Computed values

compound & symmetry & method & result \\
\hline
L12 Cu$_3$Ag & Pm-3m & r2SCAN & electron phonon coupling lambda 0.16; three lowest branches share of lambda 34 %; superconducting temperature 0.00 K; superconducting temperature anisotropic 0.00 K; Sommerfeld coefficient with phonon enhancement 3.0 mJ/(K² mol of formula units); states of both spins at Fermi level 0.28 per eV per atom \\
rhombohedral Ti$_5$CN$_4$ & R-3m & r2SCAN & electron phonon coupling lambda 0.65; three lowest branches share of lambda 29 %; superconducting temperature 8.1 K; superconducting temperature anisotropic 8.4 K; superconducting temperature by McMillan's formula 9.0 K; superconducting temperature by Allen and Dynes formula 9.2 K \\